compound; functional; E − E_initial [eV]
Si: silicon with 1 C and 1 P added, and 3 Si removed, in charge state +1, structure 2cea30; PBEsol; 0.37